DFT results

Compound; Symmetry; Case; Method; Remark; Result
Cd2 Pb2 S3 Se1; P3m1; -; MACE-MPA-0 (machine-learned potential); -; volume 31.4 Å³ per atom
3R-InAgO2; -; -; DFT (PBEsol); doubtful: the gap is so narrow that the bands may be inverted; mean electron effective mass 0.30 electron masses
zinc-blende PbSe; -; -; rVV10; -; energy relative to the rocksalt structure 270.4 meV/atom
cotunnite-type BaI2; -; -; PBE+D4; -; calculated band gap 3.32 eV
Al1 Ga2 P4 Tl1; Pm; -; DFT (PBE); -; formation energy -0.28 eV per atom
O4 Si1 Sn1; P21; (010) biaxial strain, ε = -1.5%; DFT (PBEsol); doubtful; hole mass (harmonic mean over directions) 4.591 m_e
Ge1 N4 Si1 Zn2; Pc; (010) biaxial strain, ε = +3%; revPBE+D3(BJ); doubtful; hole mass (harmonic mean over directions) 0.683 m_e
Ga1 Mn3; Pm-3n; -; DFT (PBEsol); "not the ground state; doubtful"; density of states within about 0.2 eV of the Fermi level 1.433 states/eV per atom